* Pt3MgLa2P4 in No. 115: r2SCAN principal EFG component Vzz at the La site 2.14 ×10²¹ V/m², η of the EFG at La 0.09, La NQCC (absolute value) 10.7 MHz, position of the highest-frequency peak in the lanthanum NQR spectrum 2.28 MHz, principal EFG component Vzz at the Mg site -0.13 ×10²¹ V/m², η of the EFG at Mg 0.00
* HfInS2 in No. 156: r²SCAN+rVV10 number of 5s electrons per indium atom in filled states 1.5, mean energy of the filled indium 5s states measured from the Fermi level -4.31 eV, number of 5p electrons per indium atom in filled states 1.4, number of 5d electrons per hafnium atom in filled states 2.8, number of 3p electrons per sulfur atom in filled states 4.6, mean energy of the filled sulfur 3p states measured from the Fermi level -4.32 eV
* Rh3Hf2Ca in No. 123: r2SCAN elastic stiffness constant C11 211 GPa, elastic stiffness constant C12 93.7 GPa, elastic stiffness constant C13 79.2 GPa, elastic stiffness constant C33 171 GPa, elastic stiffness constant C44 43.5 GPa, elastic stiffness constant C66 54.7 GPa
* Ir4Sc11 in No. 225: r2SCAN B0 107 GPa
* PdFe5 in No. 65: r2SCAN imaginary dielectric function ε2 (interband only) at 0.5 eV 37, imaginary dielectric function ε2 (interband only) at 0.75 eV 28, imaginary dielectric function ε2 (interband only) at 1 eV 27, imaginary dielectric function ε2 (interband only) at 1.25 eV 23, imaginary dielectric function ε2 (interband only) at 1.5 eV 20, imaginary dielectric function ε2 (interband only) at 2 eV 15
* Al2CeLaO6 in No. 155: r²SCAN+U volume magnetization μ0M 0.11 T
* C34H22N4O8 in No. 2: r²SCAN+rVV10 shifted to the HSE06 gap E_onset (direct absorption, α = 1/μm) 3.99 eV, calculated excess of the optical onset over the energy gap 0.54 eV, E_onset (direct absorption, α = 10/μm) 4.13 eV, α_dir(589 nm) 0.00 per μm, ideal solar cell efficiency for a 0.5 μm thick absorber with direct absorption only 0.2 %
* Ga2CuHf in No. 63: r2SCAN imaginary dielectric function ε2 (interband only) at 0.5 eV 50, imaginary dielectric function ε2 (interband only) at 0.75 eV 40, imaginary dielectric function ε2 (interband only) at 1 eV 31, imaginary dielectric function ε2 (interband only) at 1.25 eV 23, imaginary dielectric function ε2 (interband only) at 1.5 eV 22, imaginary dielectric function ε2 (interband only) at 2 eV 21
* C14H10F3NO in No. 2: r²SCAN+rVV10 shifted to the HSE06 gap E_onset (direct absorption, α = 1/μm) 3.95 eV, calculated excess of the optical onset over the energy gap 0.10 eV, E_onset (direct absorption, α = 10/μm) 3.96 eV, α_dir(589 nm) 0.00 per μm, ideal solar cell efficiency for a 0.5 μm thick absorber with direct absorption only 0.0 %
* CoFe2Zr3 in No. 123: r²SCAN + spin-orbit coupling anisotropy constant K -0.29 MJ/m³, magnetic anisotropy ΔE -0.059 meV per magnetic atom, spin-only magnetisation 0.23 T
* Li2YPuTe4 in P2/m: r²SCAN+rVV10 me* (DOS) 12 m0, CB effective density of states at room temperature 1e+21 cm⁻³, gap to the next-higher conduction band in the same spin channel 0.02 eV, effective hole mass 0.58 m0, mdh* 0.83 m0, effective density of states at the valence band edge at room temperature 1.9e+19 cm⁻³
* RhPtAu2Bi6 in P21/c: r²SCAN+rVV10 (ρλ)_max (worst transport axis) 23.5 ×10⁻¹⁶ Ω m²